DFT results

Compound & Space group & System & Functional & Result \\
\hline
AlMnPt (0001) surface & P63/mmc & terminated by half a layer of Mn, with PtAl beneath & DFT (r2SCAN) & moment within spheres of topmost atoms (Mn) 4.22 μB \\
double perovskite Ba2MnWO6 & Fm-3m & (100) surface, ending in half a plane of Ba over O & r²SCAN+U & moment within spheres of topmost atoms (Mn) 4.03 μB \\
O3SrV (11-1) surface & P21/m & O-terminated, with 2 O beneath & r²SCAN+U & moment within spheres of topmost atoms (V) 0.71 μB \\
C4H20MnN4O18V6 & P-1 & (001) surface, ending in O (out of V2OH) over V, half a plane of O, O, OH, OH2, CH, V2H (out of V2OH) and CNH & r²SCAN+U+rVV10 & moment within spheres of topmost atoms (Mn) 4.01 μB \\
CuIrO6Zn2 (10-2) surface & P21/c & terminated by half a layer of Cu, with O beneath & DFT (r2SCAN) & moment within spheres of topmost atoms (Ir) 0.73 μB \\
OPb2Ti6 (10-10) surface & P-3m1 & TiPb-terminated, with 2 Ti beneath & DFT (r2SCAN) & moment within spheres of topmost atoms (Ti) 0.76 μB \\
FePd2 (001) surface & I4/mmm & Pd-terminated, with Fe beneath & DFT (r2SCAN) & moment within spheres of topmost atoms (Pd) 0.36 μB; moment within spheres of topmost atoms (Fe) 3.36 μB \\
double perovskite CoFeLa2O6 (11-20) surface & R-3 & terminated by 2 O, with O beneath & r²SCAN+U & moment within spheres of topmost atoms (Fe) 3.75 μB \\
UNi2B2C & I4/mmm & (101) surface, ending in half a plane of U over Ni & DFT (r2SCAN) & moment within spheres of topmost atoms (U) 2.11 μB \\
IrNiO4 (010) surface & Cmmm & O-terminated, with NiIrO2 beneath & DFT (r2SCAN) & moment within spheres of topmost atoms (Ni) 1.35 μB \\
CuNi3 (001) surface & C2/m & terminated by half a layer of Cu, with Ni beneath & DFT (r2SCAN) & moment within spheres of topmost atoms (Ni) 0.83 μB \\
Co4MgSc5 (101) surface & P4/mmm & Co-terminated, with Sc and Co beneath & DFT (r2SCAN) & moment within spheres of topmost atoms (Co) 1.90 μB; moment within spheres of topmost atoms (Sc) 0.13 μB \\